Relaxed structures from a DFT study of these cases:
- an S vacancy with added F near the interface of amorphous SiO2 on monolayer MoS2
- an S vacancy near the interface of amorphous SiO2 on monolayer MoS2

They can include metastable forms and reference structures, such as a clean host or a free molecule. Learned potentials proposed many of the starting structures, and made any amorphous part.

A periodic cell (FH8Mo16O86S31Si41, net moment 1 μB), relaxed in HSE06+D3(BJ):
183
Lattice="12.6898 0 0 0 10.9897 0 0 0 22.2049" pbc="T T T"
S 11.797 2.758 1.421
S 0.743 10.911 1.433
S 3.937 0.023 1.516
S 2.324 2.735 1.504
S 5.498 2.719 1.503
S 8.656 2.734 1.484
S 0.793 5.488 1.513
S 3.903 5.488 1.512
S 7.084 5.482 1.502
S 10.275 5.487 1.51
S 5.508 8.241 1.522
S 8.678 8.232 1.513
S 11.853 8.194 1.505
S 7.084 10.973 1.513
S 10.252 10.956 1.489
S 2.355 8.23 1.551
Mo 0.672 1.77 2.886
Mo 3.922 1.85 3.044
Mo 7.094 1.82 3.044
Mo 10.255 1.825 3.001
Mo 5.503 4.562 3.039
Mo 8.677 4.559 3.03
Mo 11.875 4.565 3.024
Mo 7.1 7.31 3.044
Mo 10.267 7.313 3.049
Mo 11.861 10.037 3.011
Mo 2.343 10.089 3.044
Mo 8.669 10.054 3.044
Mo 2.357 4.558 3.051
Mo 0.753 7.304 3.062
Mo 3.933 7.313 3.062
Mo 5.501 10.079 3.063
F 2.592 2.886 4.346
S 0.747 0.039 4.534
S 11.901 2.717 4.507
S 10.276 10.971 4.533
S 3.899 0.04 4.58
S 5.51 2.738 4.58
S 8.694 2.733 4.568
S 0.761 5.45 4.585
S 3.926 5.475 4.588
S 7.098 5.472 4.577
S 10.274 5.466 4.562
S 5.522 8.229 4.579
S 8.679 8.223 4.587
S 11.854 8.234 4.584
S 2.34 8.25 4.589
S 7.097 10.984 4.591
H 10.974 1.256 6.372
H 4.846 8.838 6.806
O 4.659 9.667 7.25
O 11.046 1.264 7.327
O 11.106 6.55 7.625
O 10.965 3.938 7.669
H 10.66 7.402 7.737
H 10.211 9.84 7.686
O 9.725 9.021 7.824
O 0.619 2.677 7.896
O 7.206 9.859 8.034
Si 11.677 2.554 8.075
Si 5.651 10.112 8.44
Si 10.845 5.287 8.577
O 5.309 0.663 8.755
Si 8.409 9.078 8.787
O 3.1 2.12 8.865
O 8.023 7.555 9.12
Si 1.54 2.313 9.194
O 9.351 5.308 9.219
Si 4.555 1.846 9.539
O 5.49 3.147 9.461
O 6.641 5.391 9.497
O 11.414 2.247 9.656
O 11.998 5.155 9.71
O 0.927 0.9 9.768
Si 8.06 6.096 9.793
O 5.446 9.22 9.762
O 8.741 9.833 10.163
O 1.302 3.469 10.318
Si 5.552 4.516 10.309
O 4.087 5.171 10.281
O 1.667 6.05 10.421
O 11.192 10.745 10.443
Si 12.153 1.056 10.47
Si 0.576 4.88 10.655
O 3.658 7.659 10.807
Si 4.533 8.956 11.05
O 4.396 1.579 11.125
Si 3.129 6.184 11.076
Si 9.702 10.711 11.086
O 9.122 1.239 11.163
O 3.498 10.17 11.287
O 8.135 6.063 11.409
O 5.878 4.359 11.895
O 12.459 1.449 12.009
O 10.572 5.999 11.976
Si 3.758 0.52 12.157
O 9.18 3.671 12.208
O 0.179 4.992 12.24
O 5.534 8.814 12.317
O 7.012 2.16 12.444
Si 8.631 2.16 12.403
Si 9.173 5.295 12.367
O 0.79 10.06 12.533
O 9.725 10.099 12.587
O 2.376 1.136 12.704
O 3.085 5.902 12.678
O 12.55 7.613 12.731
Si 0.851 0.652 12.905
Si 11.904 6.14 12.869
Si 6.092 3.314 13.103
O 4.781 0.094 13.338
Si 0.718 8.751 13.473
Si 5.803 9.841 13.545
O 7.314 10.371 13.575
O 9.097 1.353 13.748
O 2.216 8.171 13.723
O 4.707 2.794 13.764
Si 8.867 10.726 13.825
O 8.905 5.624 13.912
Si 2.781 6.687 14.059
O 0.42 0.862 14.435
O 6.927 3.922 14.36
O 11.446 6.003 14.417
O 4.167 6.792 14.898
O 5.531 9.068 14.92
O 0.084 9.262 14.888
O 1.634 5.963 14.966
Si 9.954 6.065 15.053
O 9.372 10.11 15.209
Si 4.137 2.85 15.287
O 2.862 3.803 15.302
O 9.389 7.499 15.523
Si 0.333 10.711 15.577
O 3.696 1.396 15.816
Si 4.843 7.927 15.824
Si 6.83 3.698 15.964
Si 1.85 4.787 16.061
O 5.263 3.472 16.271
O 9.995 5.022 16.281
Si 9.255 8.912 16.281
O 7.653 2.371 16.428
O 1.738 10.687 16.354
O 0.564 3.908 16.549
O 11.87 0.176 16.568
O 3.692 8.63 16.713
O 7.459 4.928 16.815
O 5.968 7.363 16.858
Si 2.749 0.791 16.973
O 7.859 9.108 17.093
O 10.508 8.941 17.28
O 2.482 5.422 17.418
Si 8.944 4.912 17.501
O 9.688 1.107 17.588
O 1.918 1.96 17.704
Si 8.45 2.099 17.815
Si 11.232 0.807 17.895
Si 0.684 2.989 17.905
Si 6.686 8.356 17.944
O 3.642 10.976 18.04
Si 3.867 9.38 18.139
O 12.037 2.163 18.268
O 9.078 3.523 18.307
O 9.279 6.136 18.473
O 5.436 9.201 18.571
O 12.663 8.482 18.713
Si 11.155 9.075 18.744
O 7.393 1.493 18.871
Si 2.14 5.225 18.997
O 1.065 3.999 19.113
O 2.724 8.768 19.105
O 11.274 10.672 19.075
O 7.449 7.757 19.238
O 1.457 6.541 19.623
Si 8.915 7.19 19.639
Si 1.3 8.148 19.591
H 7.705 1.078 19.673
O 3.533 4.891 19.741
O 10.122 8.293 19.733
H 3.583 4.963 20.694
O 0.947 8.745 21.047
O 8.727 6.478 21.069
H 9.503 6.144 21.525
H 1.63 8.7 21.721

A periodic cell (H8Mo16O86S32Si41), relaxed in r2SCAN+rVV10:
183
Lattice="12.6898 0 0 0 10.9897 0 0 0 22.2049" pbc="T T T"
S 5.164 1.948 1.491
S 8.331 1.945 1.486
S 1.989 1.952 1.488
S 11.508 1.95 1.485
S 0.405 4.703 1.493
S 3.576 4.692 1.498
S 6.741 4.691 1.494
S 9.921 4.7 1.499
S 1.999 7.438 1.528
S 5.163 7.439 1.499
S 8.332 7.449 1.503
S 11.499 7.434 1.501
S 0.405 10.188 1.492
S 3.573 10.188 1.492
S 6.743 10.185 1.495
S 9.915 10.181 1.491
Mo 0.407 1.031 3.043
Mo 3.575 1.034 3.042
Mo 6.748 1.029 3.048
Mo 9.919 1.033 3.038
Mo 8.331 3.776 3.045
Mo 11.509 3.784 3.045
Mo 11.511 9.268 3.046
Mo 1.986 3.779 3.052
Mo 5.163 3.775 3.054
Mo 0.397 6.525 3.062
Mo 3.582 6.519 3.06
Mo 6.752 6.52 3.05
Mo 9.917 6.53 3.061
Mo 1.99 9.282 3.059
Mo 5.157 9.276 3.054
Mo 8.324 9.27 3.055
S 1.989 1.945 4.605
S 5.161 1.942 4.607
S 8.336 1.945 4.603
S 11.513 1.955 4.585
S 0.398 4.692 4.615
S 3.575 4.686 4.613
S 6.751 4.688 4.61
S 9.915 4.69 4.602
S 1.991 7.444 4.617
S 5.17 7.436 4.603
S 8.327 7.438 4.617
S 11.503 7.446 4.618
S 0.399 10.195 4.61
S 3.573 10.205 4.604
S 6.74 10.193 4.612
S 9.918 10.18 4.587
H 10.544 0.477 6.422
H 4.403 7.973 6.971
O 4.238 8.85 7.331
O 10.605 0.529 7.381
O 10.627 5.839 7.606
O 10.519 3.226 7.659
H 10.218 6.709 7.743
O 9.338 8.353 7.841
H 9.84 9.174 7.752
O 0.179 1.976 7.896
O 6.806 9.173 8.039
Si 11.236 1.848 8.087
Si 5.25 9.396 8.467
Si 10.392 4.576 8.571
O 4.863 10.945 8.695
O 2.67 1.43 8.841
Si 8.008 8.382 8.791
O 7.615 6.847 9.075
Si 1.114 1.623 9.192
O 8.901 4.574 9.227
O 5.076 2.436 9.43
Si 4.13 1.137 9.504
O 6.18 4.717 9.472
O 10.982 1.571 9.678
O 11.56 4.46 9.694
O 0.503 0.215 9.787
Si 7.615 5.396 9.774
O 5.111 8.583 9.853
O 8.327 9.096 10.195
O 0.884 2.789 10.312
Si 5.107 3.81 10.277
O 3.621 4.427 10.251
O 1.223 5.38 10.41
O 10.774 10.05 10.442
Si 11.723 0.373 10.484
Si 0.142 4.196 10.644
O 3.281 6.942 10.714
Si 2.702 5.489 11.039
O 3.975 0.856 11.091
Si 4.118 8.244 11.068
Si 9.286 10.003 11.098
O 8.692 0.529 11.156
O 3.056 9.444 11.294
O 7.683 5.38 11.393
O 5.444 3.662 11.863
O 12.019 0.776 12.026
O 10.13 5.301 11.959
Si 3.33 10.803 12.139
O 8.719 2.974 12.183
O 12.436 4.3 12.233
Si 8.723 4.601 12.347
O 6.555 1.441 12.404
Si 8.179 1.457 12.386
O 5.049 8.057 12.385
O 0.34 9.381 12.515
O 2.676 5.241 12.65
O 9.327 9.411 12.61
O 1.951 0.449 12.681
O 12.119 6.921 12.711
Si 11.464 5.449 12.858
Si 0.425 10.961 12.904
Si 5.642 2.603 13.065
O 4.36 10.389 13.325
Si 0.279 8.068 13.454
O 6.886 9.643 13.548
Si 5.363 9.132 13.565
O 8.635 0.664 13.747
O 4.244 2.093 13.716
O 1.792 7.51 13.694
Si 8.431 10.031 13.83
O 8.453 4.93 13.895
Si 2.355 6.022 14.033
O 6.483 3.203 14.327
O 0.023 0.174 14.445
O 11 5.319 14.408
O 1.187 5.296 14.92
O 3.73 6.12 14.897
O 12.325 8.569 14.874
Si 9.501 5.372 15.039
O 5.098 8.409 14.973
Si 3.667 2.15 15.24
O 8.922 9.43 15.229
O 2.405 3.125 15.254
O 8.93 6.807 15.514
Si 12.571 10.015 15.579
O 3.201 0.694 15.755
Si 4.399 7.245 15.849
Si 6.372 2.989 15.934
Si 1.397 4.115 16.017
O 4.8 2.756 16.232
O 9.54 4.317 16.26
Si 8.814 8.217 16.288
O 7.201 1.668 16.413
O 1.265 9.975 16.402
O 0.105 3.239 16.506
O 11.389 10.486 16.534
O 3.236 7.938 16.738
O 6.992 4.232 16.78
O 5.521 6.672 16.887
Si 2.29 0.108 16.956
O 7.428 8.414 17.122
O 10.087 8.237 17.267
O 2.034 4.753 17.373
Si 8.476 4.225 17.476
O 9.222 0.409 17.607
O 1.468 1.298 17.673
Si 7.984 1.411 17.814
Si 10.777 0.123 17.88
Si 0.225 2.322 17.868
Si 6.244 7.67 17.97
O 3.218 10.32 18.017
Si 3.429 8.721 18.148
O 11.579 1.49 18.235
O 8.609 2.842 18.299
O 8.808 5.474 18.423
O 4.998 8.537 18.582
O 12.234 7.788 18.71
Si 10.725 8.385 18.737
O 6.907 0.816 18.86
Si 1.706 4.545 18.958
O 0.603 3.34 19.072
O 2.287 8.136 19.135
O 10.849 9.985 19.059
O 6.996 7.072 19.275
O 1.062 5.868 19.615
Si 8.475 6.499 19.628
Si 0.872 7.473 19.598
H 7.203 0.413 19.677
O 3.107 4.169 19.672
O 9.684 7.604 19.726
H 3.174 4.214 20.628
O 8.322 5.744 21.045
O 0.49 8.055 21.058
H 9.118 5.432 21.488
H 1.189 8.06 21.721
